DFT results

1. Mn₂WB₄ [#71], (011) surface, outermost layer B, subsurface B and Mn: DFT (r2SCAN) magnetic moment within the atomic spheres of the uppermost Mn atoms 3.43 μB
2. ScCoSr₂PO₃ [#129], (001) surface, outermost layer O, subsurface Sr: DFT (r2SCAN) magnetic moment within the atomic spheres of the uppermost Co atoms 0.68 μB
3. PtIrNiTi [#47], (111) surface, outermost layer PtIrNiTi, subsurface PtIrNiTi: DFT (r2SCAN) magnetic moment within the atomic spheres of the uppermost Ni atoms 0.71 μB
4. cubic Laves phase PuNi2 [Fd-3m], (100) surface, ending in half a plane of Ni over Pu: DFT (r2SCAN) magnetic moment within the atomic spheres of the uppermost Pu atoms 4.93 μB
5. SnCoTeO₆ [#163], (21̄1̄4) surface, outermost layer a half-occupied layer of O, subsurface a half-occupied layer of O and O: r2SCAN+U magnetic moment within the atomic spheres of the uppermost Co atoms 2.50 μB
6. PdFe₃N [#221], (110) surface, outermost layer a half-occupied layer of Fe, subsurface FePdN: DFT (r2SCAN) magnetic moment within the atomic spheres of the uppermost Fe atoms 2.87 μB, magnetic moment within the atomic spheres of the uppermost Pd atoms 0.44 μB
7. C15 Co₂Zr, (100) surface, outermost layer a half-occupied layer of Zr, subsurface 2 Co: DFT (r2SCAN) magnetic moment within the atomic spheres of the uppermost Zr atoms 0.36 μB, magnetic moment within the atomic spheres of the uppermost Co atoms 1.56 μB
8. FeSr₂O₃F [#129], (100) surface, outermost layer FeSr2O3F, subsurface FeSr2O3F: r2SCAN+U magnetic moment within the atomic spheres of the uppermost Fe atoms 3.69 μB